First-principles data

formula  space group  case  functional  remark  result
tetragonal InAl$_{2}$AsSb$_{2}$(100)  I$\bar{4}$m2, #119  thickness t = 8.6 Å  DFT (LDA)  -  mean nearest-neighbor separation 2.573 Å; height difference between the highest and lowest nuclei in the film 7.127 Å; smallest interatomic separation 2.426 Å
tetragonal NaMnP(100)  P4/nmm, #129  thickness t = 5.6 Å  DFT-PBE  -  mean nearest-neighbor separation 2.512 Å; height difference between the highest and lowest nuclei in the film 4.135 Å; smallest interatomic separation 2.251 Å
tetragonal LaRuSi$_{3}$(100)  I4mm, #107  thickness t = 8.5 Å  DFT-PBE  -  mean nearest-neighbor separation 2.526 Å; height difference between the highest and lowest nuclei in the film 6.369 Å; smallest interatomic separation 2.332 Å
orthorhombic TiIrSi$_{2}$(010)  Pmc2$_{1}$, #26  thickness t = 9.3 Å  DFT-PBE  -  mean nearest-neighbor separation 2.406 Å; height difference between the highest and lowest nuclei in the film 8.814 Å; smallest interatomic separation 2.321 Å
Si3C  R3m  (11-20) surface, 8.2 Å film  DFT-PBEsol  -  mean nearest-neighbor separation 1.995 Å; height difference between the highest and lowest nuclei in the film 7.999 Å; smallest interatomic separation 1.823 Å
α-Bi(10$\bar{1}$1)  -  thickness t = 18.9 Å  DFT-PBE  -  mean nearest-neighbor separation 3.101 Å; height difference between the highest and lowest nuclei in the film 17.29 Å; smallest interatomic separation 3.097 Å
gamma-MoNi$_{3}$(100)  -  thickness t = 8.5 Å  DFT-PBE  -  mean nearest-neighbor separation 2.484 Å; height difference between the highest and lowest nuclei in the film 6.299 Å; smallest interatomic separation 2.456 Å
tetragonal VSb$_{2}$(101)  I4/mcm, #140  thickness t = 10.5 Å  DFT-PBEsol  -  mean nearest-neighbor separation 2.648 Å; height difference between the highest and lowest nuclei in the film 9.230 Å; smallest interatomic separation 2.474 Å
tetragonal BaSrZr$_{2}$O$_{6}$(100)  I$\bar{4}$2m, #121  thickness t = 5.9 Å  DFT-PBE  -  mean nearest-neighbor separation 2.119 Å; height difference between the highest and lowest nuclei in the film 4.776 Å; smallest interatomic separation 1.927 Å
W3Mo2  Fmmm  (010) surface, 8.9 Å film  DFT-PBEsol  -  mean nearest-neighbor separation 2.659 Å; height difference between the highest and lowest nuclei in the film 6.556 Å; smallest interatomic separation 2.646 Å
AlAs  -  (110)-oriented film, ~14 Å thick, outermost As replaced by Sb  DFT-PBEsol  -  mean nearest-neighbor separation 2.464 Å; separation of the outermost nuclei along the surface normal 13.06 Å; substituent–host nearest-neighbor distance in the film 2.581 Å
triclinic Re$_{3}$Se$_{4}$Cl  P$\bar{1}$, #2  two-dimensional (2D) nanosheet, 2-layer-thick film  PBE+D3(BJ)  -  mean nearest-neighbor separation 2.480 Å; separation of the outermost nuclei along the surface normal 16.00 Å; average layer-to-layer distance 8.049 Å
ZrC  -  (001) film, about 9 Å thick, with V for the outermost Zr  DFT-PBEsol  -  mean nearest-neighbor separation 2.062 Å; separation of the outermost nuclei along the surface normal 6.685 Å; substituent–host nearest-neighbor distance in the film 1.910 Å
tetragonal HfZrN$_{2}$(110)  P4/mmm, #123  thickness t = 9.1 Å  DFT-PBE  -  mean nearest-neighbor separation 2.218 Å; height difference between the highest and lowest nuclei in the film 7.011 Å; smallest interatomic separation 2.139 Å
HfZrO4  Pmmn  (010) surface, 5.4 Å film  DFT-PBE  -  mean nearest-neighbor separation 2.068 Å; height difference between the highest and lowest nuclei in the film 3.975 Å; smallest interatomic separation 2.037 Å
B2CTe  P3m1  sheet, 2 layers  rev-vdW-DF2  doubtful: differences from other cells or methods may come from unequal k-meshes, smearings or other settings  mean nearest-neighbor separation 1.805 Å; separation of the outermost nuclei along the surface normal 9.370 Å; average layer-to-layer distance 6.247 Å